Computed values

Formula	Case	Method	Remark	Result
Co replacing Mo at the (211) twin in C11b-structured MoSi2	one solute atom per 0.85 nm²	r2SCAN	not checked against measurements	Δ(2γ_int) per solute atom in the Rice-Wang model, solute at its most stable site on either fracture surface (negative = embrittling) -1.55 eV; change in ideal work of separation per area, solute in its most stable free-surface site on either side -0.29 J m-2; E(solute at its most stable site on either fracture surface) − E(solute substituted in bulk MoSi2) -2.34 eV
Ti at the Ir(111)/3C-SiC(111) coincidence interface with Si-terminated SiC	one solute atom per 0.77 nm², matched at 4:3 surface cells, rotated by 30°, SiC strained by 1.9% and 1.9%	RPBE	the same calculation in r2SCAN missed its lab check; an idealized interface, with no sites tried inside the SiC; the conductor would break within itself first	Rice-Wang change in cleavage work per impurity atom (negative when embrittling), impurity left on the Ir side of the cleaved interface -0.28 eV
Ru segregated to the coincidence interface between Mo(110) and Ti(0001)	one solute atom per 1.05 nm², matched at 15:14 surface cells, rotated by 0.4°, Ti strained by 1.4% and -0.6%	RPBE	the same calculation in r2SCAN missed its lab check; an idealized interface, with no sites tried inside the Ti; the partner has distorted; may depend strongly on the coverage; a lower, rearranged form isn't counted; the host has moments that may be an artifact	Rice-Wang change in cleavage work per impurity atom (negative when embrittling), impurity left on the Mo side of the cleaved interface 1.57 eV
La at the Σ5 symmetric tilt grain boundary on the (310) plane with [001] tilt axis in fcc Cu	one solute atom per 0.81 nm²	PBEsol	only its sign in r2SCAN was checked against measurements	Rice-Wang embrittlement energy per solute atom, signed negative for embrittlers and positive for cohesion enhancers, solute not redistributed after cleavage -0.73 eV
MnP-type NiSi with Mg substituted on Ni sites at the (011) twin boundary	one solute atom per 0.66 nm²	r2SCAN	not checked against measurements	Δ(2γ_int) per solute atom in the Rice-Wang model, solute at its most stable site on either fracture surface (negative = embrittling) -1.56 eV; change in ideal work of separation per area, solute in its most stable free-surface site on either side -0.38 J m-2; E(solute at its most stable site on either fracture surface) − E(solute substituted in bulk NiSi) -2.39 eV
fcc Rh Σ9 (114)[1-10] symmetrical tilt grain boundary with Ni impurity	one solute atom per 1.23 nm²	PBEsol	only its sign in r2SCAN was checked against measurements; the fracture surfaces are metastable	Δ(2γ_int) per solute atom in the Rice-Wang model, solute at its most stable site on either fracture surface (negative = embrittling) -0.05 eV
Cr at the coincidence interface of Ru(0001) with Si-terminated 3C-SiC(111)	one solute atom per 0.76 nm², matched at 4:3 surface cells, rotated by 30°, SiC strained by 1.4% and 1.4%	r2SCAN	this method missed its lab check; an idealized interface, with no sites tried inside the SiC; includes a transfer of charge that parted faces wouldn't have	Rice-Wang change in cleavage work per impurity atom (negative when embrittling), impurity left on the SiC side of the cleaved interface 0.31 eV; areal change in work of separation caused by the solute (negative if embrittling), solute on the SiC fracture surface 0.07 J m-2
fluorine at the coincidence-lattice interface of iridium (111) with the nitrogen-terminated (0001) face of WC-type TaN	one solute atom per 1.02 nm², matched at 16:13 surface cells, rotated by 13.9°, TaN strained by 2.7% and 2.7%	RPBE	the same calculation in r2SCAN missed its lab check; an idealized interface, with no sites tried inside the TaN; the fracture surfaces are metastable	Rice-Wang change in cleavage work per impurity atom (negative when embrittling), impurity left on the Ir side of the cleaved interface -0.98 eV
Mn substituting for Si at the coincidence interface of tetragonal MoSi2(110) with O-terminated α-quartz SiO2(0001)	one solute atom per 1.59 nm², matched at 9:7 surface cells, rotated by 19°, SiO2 strained by 4.4% and 4%	r2SCAN	this method missed its lab check; an idealized interface, with no sites tried inside the SiO2; the partner has distorted; the fracture surfaces are metastable; a lower, rearranged form isn't counted; the conductor would break within itself first; the bare oxygen-rich face may have a lower form	Rice-Wang change in cleavage work per impurity atom (negative when embrittling), impurity left on the MoSi2 side of the cleaved interface -0.32 eV; areal change in work of separation caused by the solute (negative if embrittling), solute on the MoSi2 fracture surface -0.03 J m-2
interstitial C at the metastable form of the Σ5 (310)[001] symmetric tilt grain boundary in θ-CuAl2	one solute atom per 0.91 nm²	PBEsol	not checked against measurements; a lower structure may exist; on the faces it's nearly two separate defects; the fracture surfaces are metastable	Δ(2γ_int) per solute atom in the Rice-Wang model, solute at its most stable site on either fracture surface (negative = embrittling) -0.23 eV
selenium at the coincidence-lattice interface of copper (111) with the nitrogen-terminated (111) face of TiN	one solute atom per 0.66 nm², matched at 4:3 surface cells, rotated by 30°, TiN strained by -2.4% and -2.4%	PBEsol	the same calculation in r2SCAN missed its lab check; an idealized interface, with no sites tried inside the TiN	Rice-Wang change in cleavage work per impurity atom (negative when embrittling), impurity left on the Cu side of the cleaved interface -2.14 eV
Cl atom replacing Si at the coincident-lattice interface between orthorhombic Pnma NiSi(010) and TaN(0001) of WC structure type with Ta termination	one solute atom per 1.42 nm², matched at 5:19 surface cells, rotated by 7.4°, TaN strained by 3.5% and -3%	RPBE	the same calculation in r2SCAN missed its lab check; an idealized interface, with no sites tried inside the TaN; the conductor would break within itself first	Rice-Wang change in cleavage work per impurity atom (negative when embrittling), impurity left on the TaN side of the cleaved interface -4.27 eV
Mn substituting for Mo at the coincidence interface of tetragonal MoSi2(110) with Ti(0001)	one solute atom per 0.71 nm², matched at 4:9 surface cells, rotated by 0.1°, Ti strained by 2.8% and 2.5%	PBEsol	the same calculation in r2SCAN missed its lab check; an idealized interface, with no sites tried inside the Ti; the conductor would break within itself first	Rice-Wang change in cleavage work per impurity atom (negative when embrittling), impurity left on the MoSi2 side of the cleaved interface -0.03 eV
Re at the coincidence interface of Cu(111) with bcc Ta(110)	one solute atom per 0.78 nm², matched at 14:10 surface cells, rotated by 10.2°, Ta strained by 3.1% and -2.7%	RPBE	the same calculation in r2SCAN missed its lab check; an idealized interface, with no sites tried inside the Ta; the conductor would break within itself first	Rice-Wang change in cleavage work per impurity atom (negative when embrittling), impurity left on the Ta side of the cleaved interface 0.32 eV
tin at the coincidence-lattice interface of iridium (111) with the titanium-terminated (111) face of TiN	one solute atom per 1.02 nm², matched at 16:13 surface cells, rotated by 13.9°, TiN strained by 0.8% and 0.8%	PBEsol	the same calculation in r2SCAN missed its lab check; an idealized interface, with no sites tried inside the TiN; the conductor would break within itself first	Rice-Wang change in cleavage work per impurity atom (negative when embrittling), impurity left on the Ir side of the cleaved interface -2.01 eV
Cu substituting for Si at the coincidence interface of tetragonal MoSi2(110) with β-Si3N4(0001)	one solute atom per 0.53 nm², matched at 3:1 surface cells, rotated by 29.9°, Si3N4 strained by 3.1% and 2.8%	PBEsol	the same calculation in r2SCAN missed its lab check; an idealized interface, with no sites tried inside the Si3N4; the fracture surfaces are metastable	Rice-Wang change in cleavage work per impurity atom (negative when embrittling), impurity left on the MoSi2 side of the cleaved interface -0.96 eV
W in place of an interfacial Al atom in the NiAl(110)/Ru(0001) coincidence cell	one solute atom per 0.93 nm², matched at 8:15 surface cells, rotated by 30°, Ru strained by -0.2% and -2.2%	RPBE	the same calculation in r2SCAN missed its lab check; an idealized interface, with no sites tried inside the Ru; the conductor would break within itself first	Rice-Wang change in cleavage work per impurity atom (negative when embrittling), impurity left on the NiAl side of the cleaved interface 0.36 eV
substitutional Ti on the Al sublattice at the Σ9 (221)/[1-10] STGB in CsCl-type RuAl	one solute atom per 0.80 nm²	r2SCAN	not checked against measurements; the fracture surfaces are metastable	Δ(2γ_int) per solute atom in the Rice-Wang model, solute at its most stable site on either fracture surface (negative = embrittling) -0.06 eV; change in ideal work of separation per area, solute in its most stable free-surface site on either side -0.01 J m-2; E(solute at its most stable site on either fracture surface) − E(solute substituted in bulk RuAl) -0.01 eV
Sb (Si site) at the Si-term. NiSi2(111)/Si-term. 3C-SiC(111) coincidence interface	one solute atom per 1.13 nm², matched at 9:13 surface cells, rotated by 13.9°, SiC strained by 2.9% and 2.9%	r2SCAN	this method missed its lab check; an idealized interface, with no sites tried inside the SiC; the conductor would break within itself first	Rice-Wang change in cleavage work per impurity atom (negative when embrittling), impurity left on the NiSi2 side of the cleaved interface -1.65 eV; areal change in work of separation caused by the solute (negative if embrittling), solute on the NiSi2 fracture surface -0.23 J m-2
Au in bcc Mo at the Σ = 3 symmetric tilt boundary, GB plane (111), rotation axis [1-10]	one solute atom per 0.69 nm²	PBEsol	only its sign in r2SCAN was checked against measurements	Rice-Wang embrittlement energy per solute atom, signed negative for embrittlers and positive for cohesion enhancers, solute not redistributed after cleavage -0.46 eV
Sn segregated to the coincidence interface between Cu(111) and W(110)	one solute atom per 1.11 nm², matched at 10:8 surface cells, rotated by 5.3°, W strained by -0.3% and -2.3%	PBEsol	the same calculation in r2SCAN missed its lab check; an idealized interface, with no sites tried inside the W; the conductor would break within itself first	Rice-Wang change in cleavage work per impurity atom (negative when embrittling), impurity left on the Cu side of the cleaved interface -1.27 eV
W solute atom at the Σ3 (111) symmetric tilt grain boundary about [1-10] in fcc Ir	one solute atom per 0.77 nm²	PBEsol	only its sign in r2SCAN was checked against measurements	Δ(2γ_int) per solute atom in the Rice-Wang model, solute at its most stable site on either fracture surface (negative = embrittling) -0.24 eV
O at the CSL interface of Mo(110) with two graphene layers	one solute atom per 1.12 nm², matched at 16:22 surface cells, rotated by 6.2°, graphene strained by -0.1% and -2.6%	rev-vdW-DF2	the same calculation in r2SCAN missed its lab check; an idealized interface, with no sites tried inside the graphene	Rice-Wang change in cleavage work per impurity atom (negative when embrittling), impurity left on the Mo side of the cleaved interface -0.97 eV
Mo on Ni sites at the coincidence-matched bcc Ta(110)/NiAl(110) interface	one solute atom per 0.70 nm², matched at 2:3 surface cells, rotated by 0°, Ta strained by 0.1% and 0.1%	RPBE	the same calculation in r2SCAN missed its lab check; an idealized interface, with no sites tried inside the Ta; the conductor would break within itself first	Rice-Wang change in cleavage work per impurity atom (negative when embrittling), impurity left on the Ta side of the cleaved interface 1.10 eV